DFT results

r2SCAN meta-GGA gives the Li-Ca-Cu compound Li2CaCu3 (space group P6/mmm) a density of 4.25 g cm⁻³, an E_hull (compound itself excluded from the hull) of 83 meV atom⁻¹, a cohesive energy E_c of 2.81 eV atom⁻¹ and a DOS at the Fermi level of 0.45 per eV per atom.
DFT (PBEsol) gives Ti3Ge (titanium germanide) (space group I-4) a density of 5.52 g cm⁻³ and a DOS at the Fermi level of 1.20 per eV per atom.
r2SCAN+rVV10 predicts that Y2H3Se (space group P4/nmm) has a density of 5.07 g cm⁻³, an E_hull (compound itself excluded from the hull) of 62 meV atom⁻¹, a cohesive energy E_c of 4.26 eV atom⁻¹ and a DOS at the Fermi level of 0.21 per eV per atom.
r2SCAN meta-GGA predicts that Zr5Ga2Si (zirconium gallium silicide) (space group Cmcm) has a density of 6.47 g cm⁻³, an E_hull (compound itself excluded from the hull) of 12 meV atom⁻¹, a cohesive energy E_c of 5.53 eV atom⁻¹ and a DOS at the Fermi level of 0.53 per eV per atom.
r2SCAN meta-GGA predicts that Pd3PtSe (palladium platinum selenide) (space group Cmcm) has a density of 11.24 g cm⁻³, an E_hull (compound itself excluded from the hull) of 54 meV atom⁻¹, a cohesive energy E_c of 4.23 eV atom⁻¹ and a DOS at the Fermi level of 0.96 per eV per atom.
r2SCAN+rVV10 predicts that the Li-Ru-Al compound LiRu2Al3 (space group Cmmm) has a density of 5.97 g cm⁻³, an E_hull (compound itself excluded from the hull) of 25 meV atom⁻¹, a cohesive energy E_c of 4.97 eV atom⁻¹ and a DOS at the Fermi level of 0.28 per eV per atom.
r2SCAN meta-GGA gives KPdGe (potassium palladium germanide) (space group P4/nmm) a density of 4.74 g cm⁻³, an E_hull (compound itself excluded from the hull) of 11 meV atom⁻¹, a cohesive energy E_c of 3.32 eV atom⁻¹ and a DOS at the Fermi level of 0.33 per eV per atom.
DFT (PBE) predicts that the Y-Co-In compound YCo4In (space group F-43m) has a density of 8.27 g cm⁻³, an E_hull (compound itself excluded from the hull) of 66 meV atom⁻¹, a cohesive energy E_c of 4.56 eV atom⁻¹ and a DOS at the Fermi level of 1.62 per eV per atom.
r2SCAN+rVV10 gives normal spinel MgAl2O4 a density of 3.60 g cm⁻³, an E_hull (compound itself excluded from the hull) of -33 meV atom⁻¹ and a cohesive energy E_c of 6.26 eV atom⁻¹. As measured, MgAl2O4 (Fd-3m) has a density of 3.6 g/cm³ (spinel, 296 K) and a cohesive energy of 6.101 eV per atom.
r2SCAN meta-GGA gives IrPtSi3 (iridium platinum silicide) (space group P-3m1) a density of 10.08 g cm⁻³, an E_hull (compound itself excluded from the hull) of 69 meV atom⁻¹, a cohesive energy E_c of 5.93 eV atom⁻¹ and a DOS at the Fermi level of 0.25 per eV per atom.
r2SCAN meta-GGA gives CuNb3PS4 (space group Pmm2) a density of 5.22 g cm⁻³, a cohesive energy E_c of 5.38 eV atom⁻¹ and a DOS at the Fermi level of 0.29 per eV per atom.
r2SCAN meta-GGA predicts that the Ca-Y-Ni compound CaYNi4 (space group F-43m) has a density of 6.71 g cm⁻³, a cohesive energy E_c of 4.38 eV atom⁻¹ and a DOS at the Fermi level of 0.959 per eV per atom.
r2SCAN meta-GGA gives Ta4AsSe (space group P4mm) a density of 12.92 g cm⁻³, an E_hull (compound itself excluded from the hull) of 41 meV atom⁻¹, a cohesive energy E_c of 6.68 eV atom⁻¹ and a DOS at the Fermi level of 0.37 per eV per atom.
r2SCAN meta-GGA predicts that Li4NCl (space group R-3m) has a density of 1.71 g cm⁻³, an E_hull (compound itself excluded from the hull) of -7 meV atom⁻¹ and a cohesive energy E_c of 3.07 eV atom⁻¹.
r2SCAN+rVV10 predicts that the Pt-Hf-Al compound Pt2HfAl (space group P63/mmc) has a density of 14.74 g cm⁻³, an E_hull (compound itself excluded from the hull) of -64 meV atom⁻¹, a cohesive energy E_c of 6.88 eV atom⁻¹ and a DOS at the Fermi level of 0.42 per eV per atom.
r2SCAN meta-GGA gives the Y-Co-Ga compound YCoGa (space group Pnma) a density of 6.62 g cm⁻³, an E_hull (compound itself excluded from the hull) of 52 meV atom⁻¹, a cohesive energy E_c of 4.35 eV atom⁻¹ and a DOS at the Fermi level of 0.59 per eV per atom.
r2SCAN+rVV10 gives GaOCl (space group P4/nmm) a density of 3.63 g cm⁻³, an E_hull (compound itself excluded from the hull) of 51 meV atom⁻¹ and a cohesive energy E_c of 4.15 eV atom⁻¹.
r2SCAN+rVV10 predicts that TlPb2Cl2F5 (space group C2/m) has a density of 6.41 g cm⁻³ and a cohesive energy E_c of 3.57 eV atom⁻¹.
r2SCAN+rVV10 gives Ba3IrC (space group Immm) a density of 5.23 g cm⁻³, a cohesive energy E_c of 4.52 eV atom⁻¹ and a DOS at the Fermi level of 1.28 per eV per atom.
r2SCAN+rVV10 predicts that Tl3SeBr (space group Cmcm) has a density of 7.64 g cm⁻³, an E_hull (compound itself excluded from the hull) of 104 meV atom⁻¹ and a cohesive energy E_c of 2.79 eV atom⁻¹.
DFT (PBE) gives Pt3Cd (space group Pm-3m) a density of 17.61 g cm⁻³, an E_hull (compound itself excluded from the hull) of 11 meV atom⁻¹, a cohesive energy E_c of 4.52 eV atom⁻¹ and a DOS at the Fermi level of 1.08 per eV per atom.
r2SCAN+rVV10 predicts that TlSbO3 (space group P-31m) has a density of 5.45 g cm⁻³, an E_hull (compound itself excluded from the hull) of 33 meV atom⁻¹ and a cohesive energy E_c of 4.14 eV atom⁻¹.
r2SCAN meta-GGA gives DyPdSi (dysprosium palladium silicide) (space group Pnma) a density of 8.82 g cm⁻³ and a DOS at the Fermi level of 0.474 per eV per atom.
r2SCAN meta-GGA predicts that YAl2Ge2 (yttrium aluminum germanide) (space group P-3m1) has a density of 4.63 g cm⁻³, an E_hull (compound itself excluded from the hull) of -22 meV atom⁻¹, a cohesive energy E_c of 4.30 eV atom⁻¹ and a DOS at the Fermi level of 0.29 per eV per atom.